Computed values

1. Ge, pair made of substitutional sulfur and a lattice vacancy, at the measured lattice, charge -1, spin 1/2, about Cs symmetry, nucleus: Ge with 4 Ge at 2.45 to 2.49 Å, 4.33 Å from the atom with the most spin, mean of 2 alike: DD-PBE0 on HSE06 geometries (remark: probably depends on the cell's size; sensitive to the k-mesh; the isotropic part lacks core polarization) isotropic component of the germanium-73 hyperfine tensor -7.28 MHz, ⁷³Ge dipolar hyperfine constant T (A∥ = a_iso + 2T) -1.98 MHz